Simulation summary

When BiMn2PaO8 [I-4m2] is calculated with r2SCAN+U, the electron mass (in the ab plane) is 9.6 m_e and the electron mass (along c) is 9.8 m_e.